DFT results

With LAK on r2SCAN geometries, we obtain for a Zn atom (bonded to 4 O; 3.91 Å from the defect) at an O vacancy (charge 0; the missing O was bonded to 1 Ga and 3 Zn; nearest metals Zn at 1.5 Å, Zn at 1.6 Å, Zn at 1.6 Å, Ga at 2.6 Å and Zn at 3.2 Å) in amorphous gallium-zinc oxide (1:5 Ga:Zn) (remark: such values missed their lab check; a learned potential made the glass) a quadrupole coupling C_Q of ⁶⁷Zn of -19.7 MHz.
Calculations on a Zn atom (bonded to 4 O; 3.46 Å from the defect) at interstitial H (charge -1; as a hydroxyl; nearest metals Zn at 2.2 Å, Zn at 2.5 Å, Zn at 2.6 Å, In at 2.8 Å and In at 2.9 Å) in amorphous indium-zinc oxide (1:2 In:Zn) with r²SCAN (remark: such values missed their lab check; a learned potential made the glass; it may ionize in a larger cell; metals trap two of the electrons, and in HSE06 such forms are almost never as stable as charge +1) yield a quadrupole coupling C_Q of ⁶⁷Zn of -27.2 MHz and a field-gradient asymmetry η of 0.21.
With LAK on r2SCAN geometries, we obtain for a Zn atom (bonded to 4 O; 2.80 Å from the defect) at interstitial H (charge +1; as a hydroxyl; nearest metals Ga at 2.4 Å, Zn at 2.7 Å, Ga at 2.8 Å, Zn at 2.8 Å and Ga at 3.4 Å) in amorphous gallium-zinc oxide (1:1 Ga:Zn) (remark: such values missed their lab check; a learned potential made the glass) a quadrupole coupling C_Q of ⁶⁷Zn of -14.4 MHz.
Calculations on a Zn atom (neighbours O at 1.87, 1.89 and 1.89 Å; nearest metal Zn at 2.86 Å; 2.53 Å from the defect) at an O vacancy (charge +2; the missing O was bonded to 1 In and 3 Zn; nearest metals Zn at 2.4 Å, Zn at 2.5 Å, Zn at 2.7 Å, Zn at 3.1 Å and In at 3.1 Å) in amorphous indium-zinc oxide (1:5 In:Zn) with LAK on r2SCAN geometries (remark: such values missed their lab check; a learned potential made the glass; includes a lasting rearrangement of the glass) yield a quadrupole coupling C_Q of ⁶⁷Zn of 57.3 MHz and a field-gradient asymmetry η of 0.10.
Calculations on a Zn atom (with a share of the trapped electrons; neighbours O at 1.93, 2.04 and 2.05 Å; nearest metal Zn at 2.48 Å; 4.13 Å from the defect) at interstitial H (charge -1; as a hydroxyl; nearest metals Zn at 2.3 Å, Zn at 2.4 Å, Zn at 2.6 Å, Zn at 2.7 Å and Ga at 3.0 Å) in amorphous gallium-zinc oxide (1:2 Ga:Zn) with LAK on r2SCAN geometries (remark: such values missed their lab check; a learned potential made the glass; metals trap two of the electrons, and in HSE06 such forms are almost never as stable as charge +1; includes a lasting rearrangement of the glass) yield a quadrupole coupling C_Q of ⁶⁷Zn of -17.0 MHz and a field-gradient asymmetry η of 0.49.